Simulation summary

crystal & symmetry & lab value & method & remark & result \\
\hline
Zr$_2$Te$_2$IBr & Pmn2$_1$, orthorhombic & - & r²SCAN+rVV10 & - & net spin moment 0.00 μB per atom \\
C49 HfSi$_2$ & Cmcm, orthorhombic & density 8.03 g/cm³ (theoretical density) & GGA-PBE & - & ρ 7.92 g/cm3; formation energy ΔE$_{cp}$ relative to the most competing phases -20 meV atom⁻¹; atomisation energy per atom 5.74 eV atom⁻¹; DOS at the Fermi level 0.24 per eV per atom \\
rock-salt VC(100) surface & Fm-3m, cubic & VC (Fm-3m): mean surface energy 1.35 J/m² & r²SCAN & - & surface energy γ 1.34 J/m² \\
1T-LiTiS2 & P-3m1 & - & GGA-PBE & - & formation energy per atom -1.45 eV atom⁻¹ \\
NiZrS2 & P3m1 & - & HSE & - & formation energy per atom -1.38 eV atom⁻¹ \\
Pr$_2$Ti$_2$O$_5$S$_2$ & I4/mmm, tetragonal & - & HSE & 4f levels left out & calculated band gap 2.06 eV \\
BeWN$_2$ & P6$_3$mc, hexagonal & - & r²SCAN & - & net spin moment 0.00 μB per atom \\
RbLiLa2O4 & R3m & - & r²SCAN & - & V/N 17.8 Å^3/atom \\
L12 Zr$_3$Al(110) surface & - & - & r²SCAN+rVV10 & - & workfunction 3.94 eV \\
Tl2Si4O9 & C2 & - & r²SCAN+rVV10 & - & formation energy per atom -2.58 eV atom⁻¹ \\
Th3GeO8 & I-42m & - & HSE & - & calculated band gap 5.70 eV \\
PbSnI$_4$ & C2/m, monoclinic & - & r²SCAN+rVV10 & - & net spin moment 0.00 μB per atom \\
Co$_3$BeSi$_2$ & P-3m1, trigonal & - & GGA-PBE & - & V/N 10.1 Å^3/atom \\
ReP$_2$(110) surface & Pnnm, orthorhombic & - & r²SCAN & - & workfunction 4.93 eV \\
HfO2: monoclinic HfO2 with 1 F and 2 H added, and 1 O removed, in charge state +1, structure f4418a & - & - & our DFT code (PBEsol) & - & relative energy (starting structure = 0) -0.22 eV \\
KNi$_2$MnO$_6$ & R-3, rhombohedral & - & r²SCAN+U & - & formation energy per atom -1.39 eV atom⁻¹ \\
Hf8N9 & R-3m & - & r²SCAN & - & ρ 12.71 g/cm3; formation energy ΔE$_{cp}$ relative to the most competing phases 164 meV atom⁻¹; atomisation energy per atom 7.27 eV atom⁻¹; DOS at the Fermi level 0.11 per eV per atom \\
Ca$_{26}$MgO$_{27}$ & Fm-3m, cubic & - & a fit to the RPA's screening (on r²SCAN's bands) & - & inverse range of the dielectric screening 1.41 Å⁻¹ \\
Bi$_2$ZnO$_6$ & P-31m, trigonal & - & r²SCAN & - & formation energy per atom -0.93 eV atom⁻¹ \\
Hf$_4$Ni$_2$C & Fd-3m, cubic & - & r²SCAN & - & formation energy per atom -0.56 eV atom⁻¹ \\
dilute solid solution of thallium in copper held at 237 °C and −1.5 GPa & - & - & VASP (PBE) & positive pressure is hydrostatic tension & solute–vacancy binding energy 0.409 eV; relaxation volume V$_{rel}$ of the solute atom 13.7 Å³; solute diffusion activation energy 1.53 eV; log₁₀[D$_{solute}$/(cm² s⁻¹)] -17.22 \\
Cu(111) surface at a temperature of 100 °C and a pressure of 10000 Pa & - & - & our DFT code (PBE) & counted from water less hydrogen & ΔE_O 0.96 eV \\
CaBe$_2$N$_2$ & I4/mcm, tetragonal & - & r²SCAN+rVV10 & - & ρ 2.75 g/cm3; formation energy ΔE$_{cp}$ relative to the most competing phases -91 meV atom⁻¹; atomisation energy per atom 5.23 eV atom⁻¹ \\
Si: the Si(001) surface with 1 F, 1 Ge and 1 H added, and 1 Si removed, structure 3d0ba6 & - & - & our DFT code (PBEsol) & - & relative energy (starting structure = 0) -0.14 eV \\
YIrSn & P-62m, hexagonal & - & r²SCAN & - & V/N 21.1 Å^3/atom \\
CoCu$_2$Al$_7$ & P4/mnc, tetragonal & - & r²SCAN & - & V/N 14.3 Å^3/atom \\
Al2O3: the α-Al2O3(0001) surface with 2 Cl and 2 H added, and 1 O removed, structure fd7359 & - & - & our DFT code (PBEsol) & - & relative energy (starting structure = 0) -0.77 eV \\
Pb$_2$ZnTeO$_6$ & Fm-3m, cubic & - & r²SCAN+rVV10 & - & V/N 12.7 Å^3/atom \\
ErNiSb$_2$ & P4/nmm, tetragonal & - & r²SCAN & - & formation energy per atom -0.72 eV atom⁻¹ \\
La$_3$WO$_6$Cl$_3$ & P6$_3$/m, hexagonal & - & r²SCAN & - & formation energy per atom -3.22 eV atom⁻¹ \\
Pt$_2$Ge(001) surface & Pnma, orthorhombic & - & r²SCAN & - & workfunction 5.02 eV \\
RuIr(001) surface & Pmma, orthorhombic & - & r²SCAN & - & workfunction 5.35 eV \\